Calculated properties

| formula | symmetry | case | theory | remark | substitution energy [eV] |
|---|---|---|---|---|---|
| orthorhombic Mg3Sr4 | Cmmm, No. 65 | Cd_{Mg}, 1/12 substitution | LDA | doubtful: it includes the strain energy of another functional's geometry | -0.31 |
| BiGaTeO6 | P312 | Al substituting for Ga, 1 in 6 | r2SCAN | - | -3.10 |
| Ti2Ni | Fd-3m | Pb substituting for Ti (14-fold site), 1 in 16 | PET-OMat-S (machine-learned potential) | - | 0.39 |
| InGa6As7 | I-4m2 | Sb substituting for As (site 4 of 4), 1 in 35 | r2SCAN | - | 0.68 |